Computed values

Compound, Case, Method, Remark, Result
an extra H atom in amorphous W36Si14N50, "mean over cells, without zero-point energy", RPBE on rescaled r2SCAN geometries, "not checked against measurements; a site's energy may be too low, if the glass itself settled; a learned potential made the glass", "solution energy per atom at the energetically most favourable site, relative to H2(g) -0.35 eV"
one boron atom introduced into the amorphous Al60Ti40 structure, "in one cell, at the most stable site, with nearby atoms Al 2.18, Al 2.23, Ti 2.34, Ti 2.38, Ti 2.41, Al 2.42, Ti 2.42, Al 2.44 Å away, without zero-point energy", r2SCAN meta-GGA, "not checked against measurements; a site's energy may be too low, if the glass itself settled; a most stable site has a host atom moved to another place, and a lower one may have been missed; a learned potential made the glass", "solution energy per atom at the lowest-energy site, referenced to α-rhombohedral B -1.02 eV"
one oxygen atom introduced into the amorphous Ti35Si22N43 structure, "in one cell, at the most stable site, with nearby atoms Si 1.63, Ti 2.02, Ti 2.14 Å away, without zero-point energy", RPBE on rescaled r2SCAN geometries, "not checked against measurements; a most stable site has a host atom moved to another place, and a lower one may have been missed; a learned potential made the glass", absorption energy per atom at the most stable site relative to triplet-state O2 gas -3.79 eV
an extra F atom in amorphous Ta4N, "mean over cells, without zero-point energy", PBEsol on rescaled r2SCAN geometries, "not checked against measurements; a most stable site has a host atom moved to another place, and a lower one may have been missed; a learned potential made the glass", "solution energy per atom at the energetically most favourable site, relative to F2(g) -2.98 eV"
one oxygen atom introduced into the amorphous Ru46W28N26 structure, "energetically most favourable site in one cell, with tungsten neighbours 1.95, 2.11 and 2.15 Å away, ZPVE omitted", PBEsol on rescaled r2SCAN geometries, "not checked against measurements; a site's energy may be too low, if the glass itself settled; a most stable site has a host atom moved to another place, and a lower one may have been missed; a learned potential made the glass", absorption energy per atom at the most stable site relative to triplet-state O2 gas -2.51 eV
one boron atom introduced into the amorphous WN structure, "in one cell, at the most stable site, with nearby atoms N 1.45, N 1.47, W 2.34, W 2.35, W 2.35, W 2.68, W 2.71 Å away, without zero-point energy", PBEsol on rescaled r2SCAN geometries, "not checked against measurements; a most stable site has a host atom moved to another place, and a lower one may have been missed; a learned potential made the glass", "solution energy per atom at the lowest-energy site, referenced to α-rhombohedral B -1.59 eV"
one carbon atom introduced into the amorphous MoN structure, "one cell, ground-state site, nearest neighbors Mo at 2.07, 2.10, 2.13, 2.17, 2.22 and 2.29 Å, without ZPE correction", PBEsol on rescaled r2SCAN geometries, not checked against measurements; a learned potential made the glass, "solution energy at the most stable site per atom, relative to diamond -0.20 eV"
one oxygen atom introduced into the amorphous NbN structure, "single cell, lowest-energy site, Nb neighbors at 2.09, 2.15, 2.25 and 2.39 Å, no ZPE", r2SCAN meta-GGA, "not checked against measurements; a most stable site has a host atom moved to another place, and a lower one may have been missed; a learned potential made the glass", absorption energy per atom at the most stable site relative to triplet-state O2 gas -4.08 eV